- beta-Si₃N₄, substitutional Ge on the Si site (GeSi), charge -2: DFT-r2SCAN QTAIM charge of a single N atom 3.7 Å away from the defect centre -2.33 e, QTAIM charge of a single Si atom 3.7 Å away from the defect centre 3.09 e, QTAIM charge of a single N atom 5.2 Å away from the defect centre -2.34 e